We ran r2SCAN on a Ga atom (neighbours O at 1.82, 1.83 and 1.85 Å; H at 1.63 Å; nearest metal Zn at 3.10 Å; 1.63 Å from the defect) at an O vacancy holding one H (charge +1; as H on metal; the missing O was bonded to 1 Ga and 2 Zn; nearest metals Zn at 2.1 Å, Ga at 2.2 Å, Zn at 2.5 Å, Zn at 3.3 Å and Ga at 3.8 Å) in InGaZnO4 (amorphous, low density, 5.53 g/cm³) (remark: such values missed their lab check; a learned potential made the glass; includes a lasting rearrangement of the glass) and found that its ⁷¹Ga quadrupole coupling C_Q (eQV_zz/h) is 9.2 MHz and its asymmetry parameter η of the electric field gradient tensor is 0.76.